DFT results

Compound & Space group & System & Theory & Remark & Defect formation energy [eV] \\
\hline
AgHfGe & I4/mmm & Ag_Ge^{×} center, 30-atom cell, from the pure elements & DFT (PBEsol) & - & 1.88 \\
SnZrTe4 & P2/m & Te_Sn^{×} center, 24-atom cell, from the pure elements & r2SCAN meta-GGA & doubtful: it includes the strain energy of another functional's geometry & 0.72 \\
ordered Ga0.5Al0.5P & P3m1 & V_P^{×} center (site 6 of 6), 36-atom cell, from the pure elements & rSCAN & doubtful: it includes the strain energy of another functional's geometry & 3.85 \\
MoIn2O6 & P-31m & V_O^{×} center, 27-atom cell, from the pure elements & revPBE & doubtful: it includes the strain energy of another functional's geometry & 2.28 \\
AlIn3Sc3N7 & Cm & V_Sc^{×} center (site 2 of 3), 28-atom cell, from the pure elements & DFT (PBEsol) & - & 9.05 \\
HfSTe & P-6m2 & neutral Te vacancy, 24-atom cell, from the pure elements & DFT-LDA & doubtful: it includes the strain energy of another functional's geometry & 1.73 \\
GaInAsSb & R3m & Sb_i^{×} center, 52-atom cell, from the pure elements & r2SCAN meta-GGA & doubtful: it includes the strain energy of another functional's geometry & 3.11 \\
ZrBaO3 & Cmmm & V_O^{×} center (site 2 of 2), under +1.2% of biaxial strain in the (110) plane, 30-atom cell, from the pure elements & SevenNet-l3i5 (machine-learned potential) & - & 6.42 \\
GeSi2 & P3m1 & V_Si^{×} center (site 8 of 8), 36-atom cell, Ge-rich & DFT (PBEsol) & doubtful: it includes the strain energy of another functional's geometry & 3.07 \\
hexagonal close-packed Al & - & Al_i^{×} center, 48-atom cell, from the pure elements & r2SCAN meta-GGA & doubtful: it includes the strain energy of another functional's geometry & 2.83 \\
rocksalt AgCl & - & V_Ag^{×} center, 32-atom cell, Cl-rich & DFT (PBE) & - & -0.55 \\
Li2TaNbO6 & R3 & neutral Ta vacancy, 40-atom cell, from the pure elements & DFT (PBE) & doubtful: it includes the strain energy of another functional's geometry & 17.73 \\
Zr3Ni3Sb4 & I-43d & neutral Ni vacancy, 40-atom cell, from the pure elements & r2SCAN meta-GGA & - & 1.20 \\
Ca3ZnCu2O6 & P2/m & neutral H interstitial, 24-atom cell, from the pure elements & DFT (PBE) & - & 0.06 \\
NiRuGe4 & R-3m & V_Ni^{×} center, 24-atom cell, from the pure elements & DFT (PBEsol) & - & 1.24 \\
tetragonal rutile VO2 & - & Vac_V^{×} center, 24-atom cell, O-rich & AM05 & doubtful: it includes the strain energy of another functional's geometry & -2.75 \\
ordered Ge0.125Si0.875 & C2/m & V_Si^{×} center (site 1 of 7), 32-atom cell, Ge-rich & optB88-vdW & doubtful: it includes the strain energy of another functional's geometry & 3.17 \\
BiTe & P-3m1 & V_Bi^{×} center (site 1 of 3), 36-atom cell, Bi-rich & DFT-LDA & doubtful: it includes the strain energy of another functional's geometry & 1.96 \\
inverse perovskite BaLiF3 & - & V_F^{×} center, 40-atom cell, from the pure elements & DFT (PBEsol) & - & 6.54 \\
Bi3SbTe6 & - & V_Te^{×} center (site 1 of 6) in a sheet, 20-atom cell, from the pure elements & DFT (PBE) & - & 1.32 \\
alpha-Ga2O3 & - & O_i^{×} center, 40-atom cell, Ga-rich & PBE+D3 & doubtful: it includes the strain energy of another functional's geometry & 6.28 \\
zinc-blende SiGe & F-43m & neutral Ge interstitial, 32-atom cell, Ge-rich & DFT (PBEsol) & - & 3.04 \\
Sn4Ge2HfSiO16 & Fmmm & neutral Sn vacancy (site 2 of 2), 24-atom cell, from the pure elements & DFT (PBEsol) & doubtful: it includes the strain energy of another functional's geometry & 10.99 \\
IrMoO5 & Amm2 & neutral Ir vacancy, 28-atom cell, from the pure elements & DFT (PBEsol) & - & 2.16 \\